First-principles data

According to r²SCAN+rVV10, anti-CdCl2-type Cs2O in R-3m has a total magnetic moment per atom of 0.0 μB per atom.

According to r²SCAN, Nb5S2 in I4/mmm has a total magnetic moment per atom of 0.0 μB per atom.